Simulation summary

crystal  system  theory  remark  favored charge state at E_F = E_V of monoclinic HfO2 [e]  lowest-formation-energy charge state for E_F at the conduction band edge of m-HfO2 [e]
V_O + Cl near the interface of m-HfO2(001) on amorphous SiO2  z = 0.2 Å into m-HfO2, with z = 0 at interface 1  r²SCAN  one site in one model; shallow levels aren't counted; the defect moves or rebonds away from this site; includes a wider rearrangement of the stack; its depth differs with its charge  1  -1